Simulation summary

Compound; Space group; Case; Functional; Largest atomic magnetic moment [μB]; Lowest atomic magnetic moment (negative if opposed to the largest) [μB]; Net sum of the atomic magnetic moments (per 9-atom cell) [μB]
Co; Fm3̄m, cubic; isolated [100] wire in vacuum, 0.59 nm in diameter,, 9 atoms in one repeat length; RPBE on rescaled PBEsol geometries; 2.00; 1.70; 17.18